Simulation summary

[HSE06-D3(BJ)//r2SCAN+rVV10] clean strained-Si (001) surface (2×1, +3.0% in-plane strain), reaction Te (adatom) + Si (top layer) → Te (top layer) + Si (adatom) (incorporation of an adatom), periodic surface cell, 2.51 nm² (remark: not checked against measurements; includes a rearrangement of the surface): incorporation energy (negative if favourable) = 0.53 eV
[rev-vdW-DF2//r2SCAN+rVV10] clean GaSb(110), reaction Be (adatom) + Ga (top layer) → Be (top layer) + Ga (adatom) (incorporation of an adatom), 1.58 nm² cell (remark: not checked against measurements; includes a rearrangement of the surface): incorporation energy (negative if favourable) = -0.96 eV
[HSE06-D3(BJ)//r2SCAN+rVV10] clean Si(001)-2×1, with its top layer of As, reaction Te (adatom) + As (top layer) → Te (top layer) + As (adatom) (incorporation of an adatom), 2.36 nm² cell (remark: not checked against measurements): incorporation energy (negative if favourable) = 0.90 eV
[rev-vdW-DF2//r2SCAN+rVV10] clean (110) face of GaP, reaction Bi (adatom) + P (top layer) → Bi (top layer) + P (adatom) (incorporation of an adatom), periodic surface cell, 1.25 nm² (remark: not checked against measurements): incorporation energy (negative if favourable) = 0.75 eV